Calculated properties

Task: estimate the transition-state theory on ωB97M-V//r²SCAN+rVV10 result for the reaction H* + H* → H2(g) (recombinative desorption) at the two atoms of one dimer (C-H and C-H) on H-covered diamond(001)-2×1 (1.01 nm² supercell) (remark: r2SCAN+rVV10 missed its lab check on barriers; a spin crossing wasn't calculated; its electronic state is in doubt; the saddle may be that of another motion).
Answer: log₁₀ of the first-order rate constant for barrier crossing at 700 °C, in s⁻¹ -8.9, log₁₀ of the first-order rate constant for barrier crossing at 900 °C, in s⁻¹ -4.7 and log₁₀ of the first-order rate constant for barrier crossing at 1100 °C, in s⁻¹ -1.8

Task: estimate the ωB97X-D3(BJ) result for gaseous Ta(vinyl)F4⁻ (doublet, anion of: tetrafluoro(vinyl)tantalum).
Answer: zero-point vibrational energy 1.282 eV

Task: estimate the r2SCAN result for Cu-site Cl at the symmetric tilt grain boundary with (112) boundary plane and [1-10] tilt axis in θ-CuAl2 (solute at the most compressed Cu site of the GB, 1 atom per 0.83 nm²) (remark: not checked against measurements; the solute relaxes over 1 Å off that site).
Answer: E_seg vs. substitutional solute in bulk CuAl2 (E_seg < 0: segregation favored) -0.32 eV

Q: What does r²SCAN ΔSCF on r²SCAN+rVV10 geometries give for a C atom (bonded to 2 H, C and Al; C-C 1.54 Å, C-Al 2.00 Å) of intact adsorbed AlEt3 on bare (0001) surface of α-Al2O3 (0.73 nm⁻² coverage) (remark: not checked against measurements; at best metastable, as a reacted form is lower)?
A: The C 1s binding energy shift relative to C bonded to 2 H, C and Al in gas-phase triethylaluminum is -1.14 eV, the initial-state part of the C 1s shift (relative to C bonded to 2 H, C and Al in gaseous AlEt3) is -0.25 eV and the final-state (screening) part of the C 1s shift (relative to C bonded to 2 H, C and Al in gaseous AlEt3) is -0.89 eV.

Q: What does HSE06 give for a Si dangling bond (backed by three Si, a model of the Pb1 centre) near the interface of interface model 2 of SiO2 on Si(001) (1.1 Å into the Si from interface 2, total charge +1, reaction: Si-H + H in a bond of the channel → bare Si + H2) (remark: one path at one site in one model; an end point may not be fully relaxed; this method missed its lab check)?
A: The initial-state energy relative to the isolated neutral dangling bond, gas-phase H2 and a hole at the Si valence-band maximum is -0.33 eV, the transition-state energy ETS referenced to an isolated neutral DB, H2(g) and a hole at the silicon valence band edge is 0.55 eV and the final-state energy EFS measured from the separated neutral dangling bond, gas-phase H2 and hole at the top of the Si valence band is 0.13 eV.

Task: estimate the HSE06 result for a silicon monovacancy near the interface of Si4O5N2 with the (001) face of silicon (in Si, 5.0 Å from interface 2, site coordinated by 4 Si, EF at the Si VBM, chemical potential referenced to Si) (remark: one site in one model; a nearby site is lower; a lower state of another sort isn't counted; not checked against measurements).
Answer: E_form(q = 0) 2.72 eV

Q: What does r2SCAN give for a Nb_Zr center in monoclinic zirconium dioxide (P21/c, No. 14) (defect charge of +1) (remark: such values missed their lab check)?
A: The O 1s XPS binding energy shift from the pristine host (initial-state approximation, one atom 1.9 Å away from the defect center) is 0.83 eV, the O 1s XPS binding energy shift from the pristine host (initial-state approximation, one atom 2.0 Å away from the defect center) is 0.60 eV, the average change in oxygen 1s binding energy from its perfect-crystal value for 3 atoms 2.1 Å from the defect center (initial-state approximation) is 0.47 eV, the O 1s XPS binding energy shift from the pristine host (initial-state approximation, one atom 2.2 Å away from the defect center) is 0.36 eV, the O 1s XPS binding energy shift from the pristine host (initial-state approximation, one atom 2.3 Å away from the defect center) is 0.20 eV and the O 1s XPS binding energy shift from the pristine host (initial-state approximation, one atom 3.7 Å away from the defect center) is 0.15 eV.

Q: What does HSE06-D3//r²SCAN+rVV10 give for AlMe3 adsorbed on bare 4H-SiC(11-20) (non-dissociative adsorption, θ = 0.93 nm⁻²) (remark: the same calculation in r2SCAN+rVV10 missed its lab check; counts from the monomer, though the vapour can be largely dimers)?
A: The electronic adsorption energy ΔE_ads, exothermic negative is -3.58 eV.

Task: estimate the rev-vdW-DF2 result for CHCHCH adsorbed on Co(0001) (remark: this method missed its lab check).
Answer: ΔE_form (ref. CH4(g) and H2(g)) 2.88 eV

Task: estimate the r2SCAN result for the Si vacancy on Si/Ta-terminated CuAl2-type Ta2Si(110) (ideal cut, lowest-energy termination) (remark: not checked against measurements; its lowest form is Ta vacancy plus Ta on Si's site; this ideal face wouldn't be stable in equilibrium).
Answer: Vineyard frequency prefactor, [001] crossing hop 110 THz and imaginary frequency at the top of the migration barrier across [001], given as a positive number 3.2 THz

Q: What does transition-state theory on r²SCAN+rVV10 give for 1,3-diisopropylimidazol-2-ylidene adsorbed on a-SiO2 (4.1 OH/nm²) (surface cell area 1.45 nm²) (remark: not checked against measurements; one patch of a glass that a learned potential made; the slab has a lower form)?
A: The activation energy for molecular desorption from the Arrhenius equation at 250 °C is 1.50 eV, the log10(ν_des / s⁻¹) for desorption of the intact molecule at 250 °C is 18.3, the log10 of the rate coefficient for molecular desorption in s⁻¹ at 150 °C is 0.4, the log10 of the rate coefficient for molecular desorption in s⁻¹ at 250 °C is 3.9, the log10 of the rate coefficient for molecular desorption in s⁻¹ at 350 °C is 6.2 and the log10 of the rate coefficient for molecular desorption in s⁻¹ at 450 °C is 7.8.

Q: What does ωB97M-V//ωB97X-D3(BJ) give for the gas-phase reaction Al(CH3CH(CH3)O)(CH3)2 + Si(OH)(NH2)3 → Al(CH3CH(CH3)O)(OSi(NH2)3)(CH3) + CH4 (second reactant: a molecular model of a silanol on nitride; surface modeled: silicon nitride) (remark: not checked against measurements; the new group bends back onto the metal, which a surface may not allow)?
A: The 298 K reaction enthalpy is -204.6 kJ mol⁻¹, the reaction Gibbs energy ΔrG at 100 °C and 1 bar is -174.3 kJ mol⁻¹, the reaction Gibbs energy ΔrG at 200 °C and 1 bar is -165.8 kJ mol⁻¹, the reaction Gibbs energy ΔrG at 300 °C and 1 bar is -157.1 kJ mol⁻¹ and the reaction Gibbs energy ΔrG at 400 °C and 1 bar is -148.3 kJ mol⁻¹.

Q: What does LAK on r²SCAN geometries give for an O atom (bonded to 1 In and 3 Ga; 3.70 Å from the defect) at an O vacancy holding one H (charge +1; as H on metal; the missing O was bonded to 1 In and 2 Ga; nearest metals Ga at 1.9 Å, Ga at 2.0 Å, In at 2.3 Å, In at 3.3 Å and Ga at 3.5 Å) in a-InGaO (In:Ga = 1:2) (remark: such values missed their lab check; a learned potential made the glass)?
A: The ¹⁷O quadrupole coupling constant (C_Q) is 4.19 MHz.

Task: estimate the r²SCAN+rVV10 result for a 180° domain wall of (100) orientation in HfO2 in its polar orthorhombic Pca2_1 structure (-3% biaxial strain orthogonal to the polarization axis, tetragonal pattern maintained and polar layers in register) (remark: not checked against measurements).
Answer: theoretical band gap Eg (of a single domain, on the supercell's k-mesh) 4.89 eV, theoretical band gap Eg (with the walls, on the supercell's k-mesh) 4.75 eV, VBM position relative to the single-domain VBM 0.03 eV and CBM shift with respect to the single domain -0.10 eV

Task: estimate the r2SCAN result for 1/2[1-10](111) slip in BAs (boron arsenide) (F-43m, No. 216) (shuffle set) (remark: not checked against measurements).
Answer: unstable stacking fault energy γ_usf with relaxation only normal to the slip plane 3134 mJ/m², position of the unstable stacking fault as a fraction of the slip vector (normal relaxation only) 0.5 and ideal shear strength (atoms relaxed only normal to the slip plane) 32.08 GPa

Q: What does LAK on r²SCAN geometries give for an In atom (bonded to 5 O; 3.85 Å from the defect) at an O vacancy (charge +2; the missing O was bonded to 3 In; nearest metals In at 2.5 Å, In at 2.5 Å, In at 2.5 Å, In at 3.3 Å and Zn at 3.4 Å) in amorphous oxide with a metal composition of In:Ga:Zn = 2:1:2 (remark: such values missed their lab check, which had only other elements; a learned potential made the glass; includes a lasting rearrangement of the glass)?
A: The ¹¹⁵In C_Q is -280 MHz.